Calculated properties

Calculations on F adatom on Si-precovered (13.7 per nm²), Si-terminated NbSi$_{2}$(10$\bar{1}$2) (slab area 1.53 × 10⁻¹⁴ cm² per cell) with rev-vdW-DF2 (remark: the surface itself rearranges; the layer has a lower arrangement that the search missed) yield a smallest bond length between F of the adsorbate and Si of the surface of 1.63 Å.

With rev-vdW-DF2, we obtain for RhF$_{6}$* on Si-terminated RhSi(011) (MnP prototype, b < a < c) at a preadsorbed F coverage of 10.1 nm⁻² (slab area 1.58 × 10⁻¹⁴ cm² per cell) (remark: the surface itself rearranges; it may split as it lands; the layer has a lower arrangement that the search missed; may include a further rebuilding of the surface) a smallest bond length between F of the adsorbate and Si of the surface of 1.69 Å, a smallest bond length between F of the adsorbate and Rh of the surface of 2.20 Å and a max. Rh-F bond length (adsorbate) of 2.17 Å.